At the GGA-PBEsol level, Ba₃Zr₂PbO₉ [P-3m1] (biaxially strained by -1.5% in the (0001) plane) shows an ε_s of 50.4.
According to r2SCAN+D3(BJ)-ATM, SnGe2SiS8 [P-4] has an ε_s of 8.3.
At the r²SCAN level, CaGa₂SiPN₃ [Cm] shows an ε_s of 13.2.
According to DFT-LDA, CsIBr₆ [R-3m] (remark: doubtful) has an ε_s of 16.3.